Computed values

We ran RPBE at r2SCAN's lattice on a Si-on-C antisite defect neighboring a Si-on-C antisite defect in 4H-silicon carbide (4H polytype, charge +1, Cs symmetry) and found that its mean Si–Si distance (defect Si to 4 neighbours) is 2.185 Å.